{"formula": "hexagonal SbI3", "sg": "No. 173", "case": "under uniaxial strain of -2.4% in the [11-20] direction", "xc": "r²SCAN+D3(BJ)", "lattice constant c [Å]": 7.240, "density [g/cm³]": 4.849, "mean distance to the nearest neighbour [Å]": 2.803, "shortest distance from I to its first shell of neighbours [Å]": 2.800, "longest distance from I to its first shell of neighbours [Å]": 3.463, "mean transverse strain [%]": 0.685, "experimental value": "unstrained SbI3 (R-3): density 4.92 g/cm³ (290 K)"}
{"formula": "tetragonal Rb3TaO8", "sg": "No. 121", "case": "under uniaxial strain of +1.2% in the [100] direction", "xc": "LDA", "lattice constant c [Å]": 7.626, "density [g/cm³]": 5.097, "mean distance to the nearest neighbour [Å]": 1.834, "shortest distance from Rb to its first shell of neighbours [Å]": 2.708, "longest distance from Rb to its first shell of neighbours [Å]": 3.247, "mean transverse strain [%]": -0.321, "experimental value": "unstrained Rb3TaO8 (K3CrO8 type, I-42m): a = 7.06, c = 8.07 Å"}
{"formula": "Ti2RuFeO6", "sg": "R3", "case": "-2.25% uniaxial strain along [11-20]", "xc": "PBEsol", "lattice constant c [Å]": 14.54, "density [g/cm³]": 6.073, "mean distance to the nearest neighbour [Å]": 1.930, "shortest distance from Ru to its first shell of neighbours [Å]": 2.026, "longest distance from Ru to its first shell of neighbours [Å]": 2.089, "mean transverse strain [%]": 0.968}
{"formula": "rhombohedral Hf2Zr2N3", "sg": "No. 160", "case": "(10-10) plane strained biaxially by -2.25%", "xc": "PBE", "lattice constant c [Å]": 31.20, "density [g/cm³]": 10.43, "mean distance to the nearest neighbour [Å]": 2.233, "shortest distance from N to its first shell of neighbours [Å]": 2.195, "longest distance from N to its first shell of neighbours [Å]": 2.330, "strain normal to the (10-10) plane [%]": 1.597}